First-principles data

antiperovskite BiCa$_3$N in #221 / r²SCAN+rVV10 / modulus of rigidity (G) 53.4 GPa / Young modulus 124 GPa
Cr$_2$Ti$_4$C$_5$As in #194 / r2SCAN / total magnetic moment per atom 0.00 Bohr magnetons per atom
AlAg$_3$Ge$_2$ in #11 / r2SCAN / total magnetic moment per atom 0.00 Bohr magnetons per atom
ZrScCoO$_5$ in #14 / r²SCAN+U / average volume per atom 10.8 Å³ per atom
perovskite VMnO$_3$ / r²SCAN+U / modulus of rigidity (G) 97 GPa / Young modulus 250 GPa
TcHfO$_4$ in #13 / HSE06 / theoretical E$_g$ (direct) 3.29 eV
Cs4Sb2IBrCl10 in P4mm / HSEsol / theoretical band gap 0.89 eV
Re$_2$MoLa$_4$LiO$_{12}$ in #2 / HSE06 / average volume per atom 12.8 Å³ per atom